Simulation summary

We ran DFT-LDA on VMn7C2 (P4/mmm, #123) (remark: doubtful) and found that its ΔEf is 0.00 eV atom⁻¹.
When AlGaMgO4 (R3m) (at 9 GPa) is calculated with DFT (PBEsol), the orientationally averaged effective hole mass (harmonic average) is 1.062 m_0.
We ran r2SCAN meta-GGA on Ni3O4 (Fd-3m) and found that its electronic density of states near the Fermi level (within about 0.4 eV) is 0.585 states/eV per atom.
We ran r²SCAN+rVV10 on La2TiRuO6 (P4/mmm, #123) (remark: doubtful: it includes the strain energy of another functional's geometry) and found that its ΔEf is -3.02 eV atom⁻¹.
When MoTaAs3 (C2/m, #12) (-1% [100] uniaxial strain) is calculated with PET-MAD-S 1.6 (machine-learned potential), the energy relative to the unstrained structure is 0.680 meV atom⁻¹ and the uniaxial stress (tension positive) is -1.164 GPa.
We ran PET-OMat-S (machine-learned potential) on Ca2Cd2AlAs (P-6, #174) (+0.5% equibiaxial strain in (0001)) and found that its atomic volume is 24.4 Å3/atom.
We ran GFN1-xTB (tight binding) on PtCo3Si4 (R3, #146) and found that its atomic volume is 12.6 Å3/atom.
When ordered Mg0.25Cd0.5Hg0.25Te (Pm, #6) (strained +2.25% in shear between [010] and [100]) is calculated with DFT-LDA, the average nearest-neighbor distance is 2.770 angstrom, the shortest Mg–X distance (X in the first shell) is 2.754 angstrom and the first-shell Mg bond distance (max.) is 2.768 angstrom.
When In3Ga2Sb5 (R3m) is calculated with r2SCAN meta-GGA, the electronic density of states near the Fermi level (within about 0.2 eV) is 0.017 states/eV per atom.
When rock-salt SnSb (+3% equibiaxial strain in (001), other strain components zero) is calculated with DFT (PBEsol), the electronic density of states near the Fermi level (within about 0.2 eV) is 0.507 states/eV per atom, the average Fermi velocity is 12.39 10⁵ m/s, the energy relative to the unstrained structure is 21.66 meV atom⁻¹ and the ⟨σ∥⟩ (tension positive) is 4.016 GPa.
When PbZnI4 (P3m1) (-1.2% biaxial strain in the (0001) plane) is calculated with PBE+D3(BJ), the lattice parameter a is 4.172 angstrom, the c-axis lattice parameter is 14.11 angstrom, the mass density is 6.093 g/cm3, the average nearest-neighbor distance is 3.038 angstrom, the shortest Pb–X distance (X in the first shell) is 3.193 angstrom and the first-shell Pb bond distance (max.) is 3.194 angstrom.
We ran r2SCAN meta-GGA on WPt3 (I4/mmm) (-2.25% biaxial strain in the (001) plane, other dimensions held) (remark: without LO-TO splitting) and found that its highest Γ-point phonon frequency is 210 cm-1.